Simulation summary

Compound	Case	Functional	Remark	Result
reaction Ir(EtCp)(cod)* → Ir(cyclo[CH2CH2CHCHCH2CHCHCH])(EtCp)* + H* on Ir(100)	cod: 1,5-cyclooctadiene	harmonic transition-state theory on r²SCAN+rVV10//rev-vdW-DF2	the same calculation in rev-vdW-DF2 missed its lab check on barriers	200 °C forward rate constant, log10(k/s⁻¹) 9.3; 300 °C forward rate constant, log10(k/s⁻¹) 9.9; 400 °C forward rate constant, log10(k/s⁻¹) 10.4; log10 of the reaction probability per gas-surface collision at 300 °C 0.0
solid Cu(C5H2F7N2)2 (C5H2F7N2 has SMILES N=C(C(F)=C([NH-])C(F)(F)F)C(F)(F)F)	molecular solid crystallizing in P1̄, primitive cell containing 4 formula units	rev-vdW-DF2	-	lowest Γ-point optical phonon wavenumber 18 cm-1